Simulation summary

* low-density amorphous InGaZnO₄ (5.24 g/cm³), Zn atom (bonded to 4 O; 3.66 Å from the defect) at an O vacancy holding one H (charge +1; as H on metal; the missing O was bonded to 1 In, 1 Ga and 1 Zn; nearest metals Zn at 1.9 Å, In at 2.2 Å, Zn at 2.7 Å, Ga at 2.9 Å and In at 3.2 Å): r2SCAN (remark: not checked against measurements; a learned potential made the glass; without the cell's charged background, about 0.2 eV higher per unit of positive charge; with the core hole its sign may differ) initial-state Zn 1s binding-energy shift (relative to its element's mean in the defect-free film) 0.51 eV, initial-state Zn 1s binding-energy shift (relative to the same atom without the defect) -0.01 eV
* NbAs (No. 109), free-standing 1.77 nm thick (001) film, 12 atomic planes, different top and bottom terminations (top: Nb), ordered array of 8.3 O adatoms per nm² on the upper surface: r2SCAN density of states at the Fermi level (per atom of the conductor) 0.207 states/(eV atom)
* gaseous BH2(OtBu), name: (tert-butoxy)borane: binary-encounter-Bethe (BEB) theory on Hartree-Fock orbitals with an ωB97M-V threshold (remark: not checked against measurements) total electron-impact ionization cross section at 100 eV 13.7 Å², total electron-impact ionization cross section at 200 eV 11.1 Å², total electron-impact ionization cross section at 500 eV 6.56 Å², total electron-impact ionization cross section at 1000 eV 3.99 Å²
* TS3 for Si–Ge cleavage by HF in the SiGe cluster model Si(GeH₃)₃-GeH₃ in aqueous solution, 3 further explicit waters, etchant at 1 mol/L, associative path; at this point: 2 H transfers: ωB97M-V/SMD//B3LYP-D4 Si-Ge Wiberg bond order (bond to the leaving group) 0.05, intrinsic atomic orbital charge on the central Si 0.62 e, intrinsic atomic orbital charge on the leaving Ge -0.29 e
* reaction SiOCH(CH2N(CH3)2)(CH3)* → dmap* + Si* on Si-terminated NiSi2(111), dmap: 1-dimethylamino-2-propoxide: RPBE//rev-vdW-DF2 (remark: not checked against measurements) reaction energy (each species adsorbed separately) -0.76 eV
* F⁻-assisted hydrolysis of the Si–N bond in the silicon nitride cluster model Si(NH₂)₂(OH)-NHSiH₃ in aqueous solution, 3 extra explicit H2O, [etchant] = 1 M, associative pathway: ωB97M-V/SMD//B3LYP-D4 (remark: this method missed its lab check; in ωB97M-V/SMD it lies below a neighboring minimum, so is no barrier from that side) Gibbs energy of the third transition state relative to the separated reactants (H transfer, 25 °C) 55.7 kJ/mol, Gibbs energy of the fourth transition state relative to the separated reactants (H transfer, 25 °C) 53.2 kJ/mol
* gaseous AlCl3(PMe3), name: trichloro(trimethylphosphine)aluminium: r²SCAN-D4//ωB97X-D3(BJ) (remark: not checked against measurements; the ion is at best metastable; a dipole-bound anion wouldn't show in this basis) adiabatic electron affinity (the anion is in loosely held pieces) 0.12 eV
* Al₂O₃ on InAs(001) with In termination, mean line of the regular Al atoms inside the amorphous Al2O3 in a stack: HSE06 ΔSCF (remark: one small model of the interface) core-level Al 2p binding energy (from the valence band maximum of InAs, calibrated to one measured line) 74.01 eV
* clean W(110), surface W atom (bonded to H and 10 W, and to C of the adsorbate; level with the adsorbate-free surface's top heavy atom; one of 3 alike) beside reacted AlEt3 (split into C2H5Al (on W) and 2 × C2H5 (on W)), at a coverage of 0.88/nm²: RPBE ΔSCF on r²SCAN+rVV10 geometries (remark: its lab check passed, but had no case like this; other products may be lower) core-level W 4f7/2 binding energy (from the Fermi level, calibrated to one measured line) 31.25 eV, core-level W 4f7/2 binding-energy shift (relative to the substrate's own line) -0.14 eV
* Si₃N₄ with an overlayer of SiO₂ (model 2), Si atom (bonded to 4 N at 1.67 to 1.72 Å; 1.7 Å into the amorphous Si3N4 from the interface) in a stack: r²SCAN ΔSCF on HSE06 geometries (remark: atoms' shifts narrowly missed their lab check; one small model of the interface; the frozen core made Si's shifts 12% too large in test molecules) core-level Si 2p binding-energy shift (relative to the mean line inside the amorphous Si3N4) -0.14 eV
* a-Si₃N₄ with 4.3 NH₂/nm² and 4.3 NH/nm², (cyclopentadienyl)tris(dimethylamido)hafnium adsorbed on a full inhibitor layer of hexafluoroacetylacetone (enol) (bound by Hhfac + NH2* → C5HO2F6* + NH3; 1.7 per nm²), surface cell area 1.16 nm²: transition-state theory on r²SCAN+rVV10 (remark: not checked against measurements; one patch of a glass that a learned potential made; the slab has a lower form; with estimated vibrations) log10 of the rate constant of molecular desorption in s⁻¹ (150 °C) 11.9
* freestanding (101)-oriented HfO₂ thin film 8 cation layers thick, cut from the ferroelectric orthorhombic Pca2_1 phase, polar c axis, coverage of 3 NH₃ per 36 Å² on each face: r²SCAN+rVV10 (remark: not checked against measurements; it may have no barrier to the lower form; only metastable) mean bond length in cation layer 1 (counted from the polarization's positive face) 2.111 Å, mean bond length in cation layer 2 (counted from the polarization's positive face) 2.119 Å, mean bond length in cation layer 3 (counted from the polarization's positive face) 2.125 Å, mean bond length in cation layer 4 (counted from the polarization's positive face) 2.119 Å, mean bond length in cation layer 5 (counted from the polarization's positive face) 2.120 Å, mean bond length in cation layer 6 (counted from the polarization's positive face) 2.121 Å
* low quartz (SiO₂), defect pair of a vacant silicon site and a fluorine dopant on an oxygen site, charge 0, spin 1/2, about C1 symmetry, nucleus: O with 1 Si at 1.65 Å, with the most spin: HSE06 principal ¹⁷O hyperfine value (smallest in size) 95.7 MHz, principal ¹⁷O hyperfine value (middle in size) 97.6 MHz, principal ¹⁷O hyperfine value (largest in size) -308 MHz, core-polarization part of the isotropic ¹⁷O hyperfine coupling 113 MHz
* Cl-terminated Si(001)-(2×1), neutral S atom on Si's site, 2.36 nm² supercell: HSE06-D3(BJ)//r²SCAN+rVV10 (remark: r2SCAN+rVV10 missed its lab check; its electronic state is in doubt) segregation energy from the ninth atomic layer to the top atomic layer, with that site's Cl gone to the gas as ½ Cl2 (negative if favourable) 0.23 eV
* wurtzite AlN(0001) film sandwiched between Ni-terminated NiSi₂(001) electrodes under short-circuit conditions, 8 cation planes thick, fluorite-type NiSi2 strained to fit the film, abrupt single-domain model, planes counted from the interface that the polarization points away from: r²SCAN+rVV10 (remark: not checked against measurements; an electrode reconstructed) density of states at the Fermi level in cation plane 7 0.0027 per eV per cation, density of states at the Fermi level in cation plane 8 0.014 per eV per cation
* gaseous WO2⁻, anion of: tungsten dioxide: ωB97M-V//ωB97X-D3(BJ) ground-state spin multiplicity 2
* zincblende Al₀.₆₇Sc₀.₃₃N containing substitutional Ti (4.17 at.%, cation basis) and C (4.17 at.%, anion basis), zero pressure, one Al₃₀Sc₁₆Ti₂C₂N₄₆ SQS: r²SCAN+rVV10 volume per cation site 23.52 Å³
* substitutional scandium at the Hf site in the 180° polarization domain wall lying on (100) in Pca2_1 HfO₂, DW type: tetragonal pattern conserved with no polar-layer offset, charge: -1, defect position in nonpolar parent cell: (0, 0, 0), DW area per defect: 51 Å²: r²SCAN on r²SCAN+rVV10 geometries (remark: not checked against measurements; the fixed cell favours places midway through a step; uncorrected for its images' field, which can attract the wall) binding energy to the wall (positive if they attract) 0.010 eV
* reaction Ru(EtCp)2* → Ru(cyclo[C(CHCH3)CHCHCHCH])(EtCp)* + H* on Ru(0001) precovered with 7.5 NH per nm², supercell area of 1.59 nm²: rev-vdW-DF2 (remark: this method missed its lab check on clean surfaces' barriers; any barrier to entering the layer is left out) energy of the transition state relative to the gas-phase reactant 0.08 eV
* *HCOOH → *COOH + *H on Mo(110) predosed with bromine to 5.3 atoms nm⁻², supercell area of 1.12 nm²: harmonic transition-state theory on RPBE//rev-vdW-DF2 (remark: the barrier may be too high, as the path starts above the reactants' lowest state; the layer rearranges into a higher form than its reference, and a lower one may exist; any barrier to entering the layer is left out) log10 of the reaction probability per collision from the gas (300 °C, if the layer doesn't block it) -7.6
* amorphous indium gallium zinc oxide with an atomic ratio of In:Ga:Zn = 4:1:1, In atom (neighbours O at 2.07, 2.07, 2.13, 2.16 and 2.42 Å; nearest metal In at 3.31 Å; 2.84 Å from the defect) at interstitial H (charge +1; as a hydroxyl; nearest metals In at 2.7 Å, In at 2.7 Å, In at 2.8 Å, In at 3.0 Å and In at 3.1 Å): r²SCAN ΔSCF (remark: not checked against measurements; a learned potential made the glass; the structure isn't a minimum in HSE06; includes a lasting rearrangement of the glass; without the cell's charged background, about 0.2 eV higher per unit of positive charge) core-level In 3d binding-energy shift (relative to its element's mean in the defect-free film) 0.30 eV
* Si(100)-(2×1) surface made up of H–Si–Si–NH₂ dimers with all NH₂ groups on one side of the row, band of the Si-H stretch of SiH bonded to three Si (one mode per cell) at the reacting site before the step N-H* + SiMe3(NMe2) → N-SiMe3* + HNMe2, 1.2 nm² surface cell: PBEsol (remark: not checked against measurements) infrared intensity (per cell, field normal to the surface) 17 km/mol
* freestanding (010)-oriented ZrO₂ thin film 6 cation layers thick, cut from the ferroelectric orthorhombic Pca2_1 phase, biaxially strained by -3%, bare surfaces, polar axis [001]: r²SCAN+rVV10 (remark: not checked against measurements) mean cation Bader charge in cation layer 1 (counted from the face with the higher vacuum level) 2.60 e, mean cation Bader charge in cation layer 2 (counted from the face with the higher vacuum level) 2.66 e, mean cation Bader charge in cation layer 3 (counted from the face with the higher vacuum level) 2.66 e, mean cation Bader charge in cation layer 4 (counted from the face with the higher vacuum level) 2.67 e, mean cation Bader charge in cation layer 5 (counted from the face with the higher vacuum level) 2.66 e, mean cation Bader charge in cation layer 6 (counted from the face with the higher vacuum level) 2.60 e
* β polymorph of Ga₂O₃ (C2/m) with 6.3×10²⁰ tantalum atoms per cm³ in place of 1.67% of its gallium atoms, periodically repeated neutral dopants, site with 6 O neighbors, r2SCAN lattice constants of the pristine host, no SOC: TASK on r²SCAN geometries (remark: not checked against measurements) calculated mean energy of the majority-spin impurity band in the gap (above the valence band edge) 3.60 eV, calculated bottom of the majority-spin impurity band in the gap (above the valence band edge) 3.59 eV, calculated top of the majority-spin impurity band in the gap (above the valence band edge) 3.61 eV, filling of the majority-spin impurity band in the gap 100 %, share on Ta of the majority-spin impurity band in the gap 78 %, share on Ta's neighbors of the majority-spin impurity band in the gap 10 %
* clean (010)-oriented NiSi surface (Pnma convention, b shorter than a and c), surface Ni atom (bonded to 4 Si, and to S of the adsorbate; 0.2 Å above the adsorbate-free surface's top heavy atom) beside reacted SF6 (split into F3S (on Ni) and 3 × F (on Si)), at a coverage of 0.89/nm²: PBEsol ΔSCF on r²SCAN+rVV10 geometries (remark: its lab check passed, but had no case like this; the thin slab distorts; the surface is metastable, as it has a lower form; its calibration, in a metal, may not carry over; other products may be lower) core-level Ni 2p3/2 binding energy (from the Fermi level, calibrated to one measured line) 854.02 eV
* removal of one iodine atom from an isolated TaI₄ molecule to leave TaI₃: PBE0-D3(BJ)//ωB97X-D3(BJ) (remark: not checked against measurements; includes a large, rough spin-orbit shift; a ground state's spin is unsure) bond dissociation energy at 0 K 3.18 eV
* gas-phase dissociative ionization e⁻ + PCl2(OtBu) → PCl(OtBu)⁺ + Cl + 2 e⁻: PBE0-D3(BJ)//ωB97X-D3(BJ) (remark: not checked against measurements) thermochemical threshold energy at 0 K 10.61 eV
* anosovite-type Ta₃N₅, arsenic dopant on a tantalum site, Wyckoff position 8f, coordinated by 6 N at 2.09 Å on average: r²SCAN with HSE06 band edges (remark: a lower state may be missing; a charge may not be stable; a further charge may be stable) highest stable charge 4 e
* aqueous [InF5(H2O)]²⁻, octahedral, singlet: B3LYP-D4/C-PCM with 12 explicit outer waters mean bond length from In to F 2.110 Å, mean bond length from In to water 2.221 Å, number of hydrogen bonds donated to the outer waters 2, number of hydrogen bonds accepted from the outer waters 9
* P21/c Hf₀.₅Zr₀.₅O₂ with 18.8% of the cations replaced by Bi, charge-balanced by O vacancies at 4.69% site concentration, zero pressure, one Hf₁₃Zr₁₃Bi₆O₆₁ SQS: HSE06 (remark: not checked against measurements) calculated band gap (counting any defect levels) 3.60 eV
* the reaction SiH3CH3* → SiH2CH3* + H* on Si-terminated PtSi(011) (axes b < a < c): RPBE//rev-vdW-DF2 energy of the transition state relative to the gas-phase reactant 0.59 eV
* NbSi₂ (No. 180), exactly stoichiometric: r²SCAN + transition-state theory with r²SCAN vibrations (remark: this method missed its lab check on diffusion in compounds; a lower path may exist) Arrhenius activation energy at 300 °C of the net-transport (not tracer) diffusivity of Nb (along c) 6.08 eV, log10 of the net-transport (not tracer) diffusivity of Nb in cm²/s at 100 °C (along c) -82.0, log10 of the net-transport (not tracer) diffusivity of Nb in cm²/s at 300 °C (along c) -53.3, log10 of the net-transport (not tracer) diffusivity of Nb in cm²/s at 400 °C (along c) -45.3, prefactor of the net-transport (not tracer) diffusivity of Nb (along c) 2 cm²/s, activation volume of the net-transport (not tracer) diffusivity of Nb (along c) 1.19 atomic volumes